With r2SCAN molecular dynamics, we obtain for the recoil ejection of SiF from the surface of (100) silicon substrate, originally bare with buckled dimers in a p(2×2) pattern, that has taken up 5.1 × 10¹⁴ F atoms cm⁻² (single 8.243 eV recoil event, entire SiF fragment knocked perpendicularly away from the surface, initially held by 3 Si–Si bonds with its Si atom 1.51 Å lower than the highest atom, lateral cell area 1.18 nm², 0 K) a kinetic energy of the SiF along the normal (at 9.11 fs) of 7.25 eV, a kinetic energy of the SiF along the normal (at 19.12 fs) of 5.14 eV, a kinetic energy of the SiF along the normal (at 31.21 fs) of 3.27 eV, a kinetic energy of the SiF along the normal (at 46.28 fs) of 2.42 eV, a kinetic energy of the SiF along the normal (at 62.44 fs) of 1.87 eV and a kinetic energy of the SiF along the normal (at 83.3 fs) of 1.27 eV.